First-principles data

According to r²SCAN with HSE06 band edges, an Er atom occupying an In lattice site in luzonite-type Ga3InP4 (under the most favorable growth conditions for the defect) has a defect formation energy at mid-gap of 2.16 eV.